Formula & Space group & System & Method & Remark & Result \\
\hline
one Cs atom on free-standing pristine monolayer 1H-WS2 & - & - & HSE06+rVV10 on r²SCAN+rVV10 geometries & not checked against measurements & activation energy for penetration of the sheet from the site where it lands 14.72 eV; through-plane migration barrier across the sheet from the deepest site 14.75 eV \\
Co substituting for Si at the asymmetric 61.9° grain boundary (1 -5 5)/(-7 -1 1) (Σ17) in fluorite CoSi2 & - & lowest arrangement found, 3.96 antisite atoms per nm² & PBEsol + Landauer transport & the same calculation in r2SCAN missed its lab check on pure metals' clean boundaries; includes any change in the boundary's own structure; may depend on the cell's size; without spin, though a magnetic state lies lower; may not be converged & added area-specific resistance vs. the undoped boundary 0.25 fΩ m² \\
gas-phase dissociative ionization e⁻ + MeSH → CH3⁺ + SH + 2 e⁻ & - & parent molecule: methanethiol & B2GP-PLYP-D3(BJ)//ωB97X-D3(BJ) & not checked against measurements & thermodynamic threshold energy at 0 K 12.80 eV \\
aqueous conversion of [Fe(C6H4O2)2(H2O)2]⁻ (distorted octahedral, sextet, ligand bound by 4 phenolic O) to [Fe(C6H4O2)(C6H5O2)(OH)(H2O)]⁻ (square pyramidal, sextet, ligand bound by 3 phenolic O, protonated at phenolic O) & - & balanced by liquid water; ligand, in any protonation state: catecholate & PBE0-D3(BJ)/SMD//B3LYP-D4 with no outer waters & not checked against measurements & standard Gibbs energy change at 25 °C 12.4 kJ/mol \\
amorphous In-Ga-Zn-O (In:Ga:Zn = 2:3:1) & - & O atom (bonded to 3 In; 3.38 Å from the defect) at an O vacancy (charge 0; the missing O was bonded to 2 In and 1 Ga; nearest metals In at 2.2 Å, In at 2.3 Å, Ga at 2.9 Å, In at 3.0 Å and Zn at 3.4 Å) & HSE06 on r²SCAN geometries & such values missed their lab check; a learned potential made the glass; it may ionize in a larger cell; the sign means little, as η is near 1 & ¹⁷O quadrupole coupling C_Q (eQV_zz/h) -4.47 MHz \\
In-Ga-O in the amorphous phase (In:Ga at. ratio 1:2) & - & O atom (neighbours Ga at 1.98 Å (which has 5 O), In at 2.13 Å (5 O), Ga at 2.14 Å (6 O), In at 2.22 Å (6 O)), defect-free, quenched sample 2 & LAK ΔSCF on r²SCAN geometries & not checked against measurements; a learned potential made the glass & O 1s core-level shift (CLS) from the mean O binding energy in the pristine film -0.01 eV \\
cation-codoped polar orthorhombic Hf0.5Zr0.5O2 containing La (12.5% of cation sites) and Nb (12.5% of cation sites) & - & stress-free, one quasi-random Hf12Zr12La4Nb4O64 cell & HSE06 on r²SCAN+rVV10 geometries & not checked against measurements & calculated band-gap energy (counting any defect levels) 4.53 eV \\
hydroxylated monoclinic ZrO2(-111) facet bearing 4.5 bridging OH groups per square nanometer & - & reaction C5H7O2* + H* → Hacac at a full inhibitor layer of acetylacetone (enol) (bound by Hacac + OH* → C5H7O2* + H2O; 3.0 per nm²), 1.33 nm² cell & ωB97M-V//r²SCAN+rVV10 & r2SCAN+rVV10 missed its lab check on layers' densities and losses; a higher saddle may lie on the way; from a constrained structure, not a true saddle & energy barrier to reaction 3.04 eV \\
In-Zn-O in the amorphous phase (In:Zn at. ratio 1:2) & - & In atom (bonded to 6 O; 3.63 Å from the defect) at interstitial H (charge -1; as H on metal; nearest metals Zn at 1.7 Å, Zn at 1.7 Å, Zn at 1.8 Å, Zn at 2.8 Å and In at 3.2 Å) & HSE06 on r²SCAN geometries & such values missed their lab check, which had only other elements; a learned potential made the glass; it may ionize in a larger cell; usually not the lowest form at this charge & ¹¹⁵In quadrupolar coupling constant C_Q 319 MHz \\
free pair of neutral potassium and tantalum atoms & - & lowest electronic state found, relative to the separate atoms & scalar-relativistic MP2 & not checked against measurements & interatomic potential energy U(r) at r = 0.45 Å 2568.3 eV; interatomic potential energy U(r) at r = 0.5 Å 1835.9 eV; interatomic potential energy U(r) at r = 0.6 Å 1008.7 eV; interatomic potential energy U(r) at r = 0.7 Å 594.3 eV; interatomic potential energy U(r) at r = 0.8 Å 359.3 eV; interatomic potential energy U(r) at r = 0.9 Å 222.0 eV \\
rutile-type TiO2 with 2 Y on the Ti sublattice and 2 F on the O sublattice per 8-formula-unit cell & - & lowest arrangement found, stress-free, space group P1, the ideal rutile cell's axes a ≤ b & PBEsol on r²SCAN+rVV10 geometries & this method missed its lab check; the rutile cell is partly reconstructed & clamped-ion permittivity ε∞,a 4.93; ε^∞_bb 5.11; optical-frequency dielectric constant for E ∥ c 5.90 \\
bare amorphous InGaZnO4 & - & etch step HCl(g) → Cl (on 2 Zn) + H (on 1 O) (HCl splitting its H-Cl bond, starting over In and O), 1.16 nm² cell & r²SCAN+rVV10 & not checked against measurements; no saddle was found; one patch of a glass that a learned potential made & ETS − EIS 0.00 eV \\
the gas-phase dissociative electron attachment e⁻ + GaCl2(OiPr) → GaCl(OiPr) + Cl⁻ & - & - & B2GP-PLYP-D3(BJ)//ωB97X-D3(BJ) & not checked against measurements & thermodynamic threshold energy at 0 K 0.69 eV \\
organosilicate glass (SiCOH) with two methyl groups to three Si (modelled as Si27C18O45H54) & - & one CO molecule, at one cell's lowest site, centred 2.84 Å from the nearest atom of the undisturbed glass, closest contact O to H 2.72 Å & r²SCAN on r²SCAN+rVV10 geometries & not checked against measurements; the glass is a bond-switching model & insertion energy (from the gas phase, negative when bound) -0.07 eV \\
*CH3CH2CH2C → *CH3CH2CHC + *H over Ru(10-11) & - & - & harmonic transition-state theory on rev-vdW-DF2 & this method missed its lab check on barriers & decadic logarithm of the forward rate coefficient in s⁻¹ at 200 °C 8.8; decadic logarithm of the forward rate coefficient in s⁻¹ at 300 °C 9.6; decadic logarithm of the forward rate coefficient in s⁻¹ at 400 °C 10.1; log10 of the backward rate constant in site⁻¹ s⁻¹ at 300 °C and unit coverages 7.8 \\
gas-phase reaction RuCpCl(CO)2 → RuCl(CO)2 + Cp & - & - & a collision-limit estimate on ωB97M(2)//PBE0-D3(BJ) & not checked against measurements; far from the other functionals & log10(k∞,max/s⁻¹) at 200 °C -21.7; log10(k∞,max/s⁻¹) at 300 °C -14.2; log10(k∞,max/s⁻¹) at 400 °C -9.0 \\
wurtzite BeO & P6_3mc & sulfur substituting for oxygen (S_O) & DD-RSH-CAM & the carriers may be the host's own; a charge may not be stable; the host's gap may be too wide & (+4/+2) defect level above the top of the valence band 1.94 eV; (+4/+2) defect level below the bottom of the conduction band 9.73 eV \\
clean (110)-oriented RuAl surface & - & C atom (bonded to 2 O, and to Ru of the surface) of intact adsorbed CO2, coverage 1.00 per nm² & r²SCAN ΔSCF on r²SCAN+rVV10 geometries & its lab check passed, but had no case like this & C 1s XPS peak position on a Fermi-referenced binding-energy scale calibrated with one measured line 286.98 eV \\
CH3CH2CH2CH adsorbate on a Si/Ti-terminated (131) slab of C54-type TiSi2 (bulk axes a < b < c) & - & - & rev-vdW-DF2 & - & sum of net atomic Bader charges over the adsorbate -1.16 e; ΔΦ (after minus before adsorption) at one adsorbate per 1.11 nm² -0.45 eV; highest-frequency harmonic mode of the adsorbate 3012 cm^-1 \\
AlN in the amorphous state & - & one H2 molecule, at one cell's bottleneck, in a ring of 3 Al and 3 N atoms, centred 1.63 Å from the nearest atom of the undisturbed glass, closest contact H to N 1.67 Å & rev-vdW-DF2 on r²SCAN+rVV10 geometries & not checked against measurements; a learned potential made the glass; for the intact gas, which may also react with the glass & activation energy for permeation, from the gas phase to the top of the easiest path through the glass 4.85 eV; migration energy Em (deepest site to the peak of the lowest-barrier path across the glass) 4.24 eV \\
MoHCp(CO)3/CH3CH2OH thermal ALD process for Mo on Mo(110) & - & doses: 10 Pa for 2 s then 100 Pa for 10 s, with 5 s purges & a mean-field microkinetic model on r²SCAN+rVV10//rev-vdW-DF2 (worse than guessing on published processes) & this model missed its lab check; the model has no sink for the precursor's carbon, so any that stays limits growth; no growth of Mo, with solid C favoured; that may be false, as this functional puts deposition too far uphill & net number of Mo atoms deposited per unit area per cycle at 100 °C 0.00 atoms/nm²; net number of Mo atoms deposited per unit area per cycle at 300 °C 0.00 atoms/nm²; net number of Mo atoms deposited per unit area per cycle at 400 °C 0.00 atoms/nm² \\
gaseous IrClBr3⁺ & - & singlet, cation of: tribromochloroiridium & ωB97X-D3(BJ) & - & distance between Ir and Cl 2.144 angstrom; distance from central Ir to ligand Br 2.280 angstrom; minimum Br-Ir-Br angle 106 °; max. bond angle Br-Ir-Br 107 °; Br-Ir-Cl bond angle 112 ° \\
Zr/Ni(111) (single adatom) & - & - & RPBE & the same calculation in r2SCAN+rVV10 missed its lab check on barriers & ΔE_hop, easy direction 0.111 eV \\
substitutional N on the O site in amorphous Ga-Zn-O (Ga:Zn = 1:5) & - & at an O site originally bonded to Ga at 1.81 Å, Zn at 1.86 Å, Zn at 1.92 Å & DFT (r2SCAN) & a learned potential made the glass; not checked against measurements, and a related check on crystals missed; a single hole may be bound too weakly; one site in one model & (0/−1) defect level below the bottom of the conduction band 0.23 eV; acceptor ionization energy (0/−1) 1.10 eV \\